Within RPBE, self-diffusion in bulk Ir (remark: the same calculation in r2SCAN missed its lab check) is found to have a formation energy of the Ir vacancy of 1.58 eV and a formation energy of the Ir self-interstitial of 8.62 eV.